Calculated properties

According to r2SCAN, the (010) Ta5Sn surface (Cmmm) (film thickness 20.5 Å) has a density of states within about 0.2 eV of the Fermi level of 0.769 states/eV per atom.
At the r2SCAN level, the (001) Ta11Ru surface (Immm) (film thickness 6.9 Å) shows a surface energy of 2.80 J/m2.
According to PET-MAD-S 1.6 (machine-learned potential), Te substituting for Se (Te(Se)) in LaPd4Se2 (P42/mnm) (1 in every 8 substituted) has a substitution energy of 0.10 eV.
At the PBEsol level, AuZn5 (P21/m) shows a calculated band gap of 0.00 eV.
At the r2SCAN+D3(BJ) level, a sheet of Nb3Te2 (I4/mmm) (1-layer-thick film) shows a work function of 3.82 eV.
At the PBEsol level, RhPt2Zn (Cmmm) shows a density of states within about 0.4 eV of the Fermi level of 0.747 states/eV per atom.
At the PBEsol level, HoIn3 (Pm-3m) shows a formation energy of -0.47 eV/atom.
At the LAK level, Ba2FeNbO6 (barium ferroniobate) (Fm-3m) (remark: not the ground state) shows a calculated widest gap near the Fermi level of 1.342 eV and a calculated gap between filled and empty levels of 1.342 eV.
At the HSE06 level, a neutral In vacancy (site 3 of 3) in In3Al5N8 (Cm) (48-atom cell, from the pure elements) (remark: doubtful: it includes the strain energy of another functional's geometry) shows a formation energy of 6.25 eV.
At the PBEsol level, La2Cu2Ga (Immm) shows an elastic Debye temperature of 200.7 K.
According to PBEsol, the (010) CoNiGe2 surface (Pmn21) (film thickness 15.9 Å) has a work function of 4.74 eV.
According to vdW-DF-cx, TaCr2S6 (P-31m) (remark: doubtful: it includes the strain energy of another functional's geometry) has an energy of mixing from TaS2 and CrS2 in the P-3m1 structure of -42.60 meV/atom.